Calculated properties

Formula & Space group & Case & Functional & Result \\
\hline
Zn5Hg2S7 & I-4m2 & biaxial ε∥ = -2%, (001) plane & HSE & conduction-band effective mass 0.21 m₀ \\
GaHgCdCuSe4 & I-4 & - & GGA-PBEsol & formation energy from the elements -0.40 eV per atom \\
SrCaRu2O6 & P4/mmm & on the lattice of SrCaSn2O6 & GGA-PBEsol & net magnetization 0.41 Bohr magnetons per atom \\
Zn11Mn3 & Immm & biaxial ε∥ = -3%, (001) plane & DFT-LDA & net magnetization 0.51 Bohr magnetons per atom \\
Au3CuNi2Pt6Ir4 & P1 & at p = 6 GPa & GGA-PBEsol & calculated bandgap energy 0.00 eV \\
In2AgLiSe4 & I-4 & - & AM05 & direction-averaged hole mass mh (harmonic mean) 0.415 m₀ \\
Sn2GeSi5 & Imm2 & - & HSE & calculated bandgap energy 0.49 eV \\
ZnIr2Sc3 & P4/mmm & - & r²SCAN & bulk modulus K 131 GPa \\
Mg2SbAs3 & Cmc21 & at 1 GPa & MACE-MPA-0 (machine-learned potential) & volume 27.9 Å³ per atom \\
T-NbYO4 & - & biaxial ε∥ = -2%, (001) plane & GGA-PBEsol & threshold energy for strong absorption (10 per micrometer) 4.335 eV; spectral reflectance at 589 nm 16.98 %; n(589 nm) 2.402; 589 nm extinction coefficient 0.000; n(193 nm) 2.636; 193 nm extinction coefficient 0.975 \\
Sn2IrCd & Cmcm & - & GGA-PBEsol & near-Fermi-level density of states (DOS, window half-width ≈ 0.2 eV) 0.344 states/eV per atom \\
CrTa2Ba3O9 & P-3m1 & under uniaxial strain of +2% in the [0001] direction, other dimensions fixed & MACE-MPA-0 (machine-learned potential) & strain-induced change in total energy 2.456 meV per atom; uniaxial stress (tension positive) 2.789 GPa \\
Au3Nb5 & P4/mmm & - & HSE & volume 17.4 Å³ per atom \\
AgAu3Al4O8 & Imm2 & - & r²SCAN & calculated bandgap energy 0.99 eV \\
CdGeTeO6 & P312 & - & G0W0+BSE & refractive index n at 589 nm with electron-hole interaction 1.907 \\
Al4PtCo2 & R3m & R3m chemical order, 75% hetero-pairs & PET-OMat-S (machine-learned potential) & formation energy from the elements -0.66 eV per atom \\